- H2 adsorbed at 5.7 Cl nm⁻² precoverage on the Ni-terminated δ-Ni2Si(100) surface (axes b<a<c), periodic surface cell of 1.05 square nanometres: rev-vdW-DF2 shortest bond from adsorbate H to surface Ni 1.64 Å, H-H bond length within the adsorbate 0.84 Å
- monatomic hydrogen adsorbed on the (110) facet of NiAl terminated by both Al and Ni after uptake of 7.5 iodine adatoms per square nanometer, periodic surface cell of 0.94 square nanometres: rev-vdW-DF2 shortest bond from adsorbate H to surface Ni 1.64 Å, shortest bond from adsorbate H to surface Al 1.88 Å